Task: estimate the hybrid DFT (HSE06) result for BiNiTe [Pmn2<sub>1</sub>].
Answer: calculated band gap 0.00 eV

Q: What does HSE12s give for NiCaC [P4<sub>2</sub>/mmc] (in the CaNiN lattice)?
A: The calculated band gap is 0.00 eV.

Task: estimate the DFT (r2SCAN) result for SnSrK<sub>2</sub>S<sub>4</sub> [I-42m].
Answer: calculated band gap 2.87 eV

Task: estimate the DFT (PBEsol) result for Al<sub>3</sub>Ga<sub>2</sub>N<sub>3</sub>P<sub>2</sub> [R3m] (at 5 GPa).
Answer: calculated band gap 0.00 eV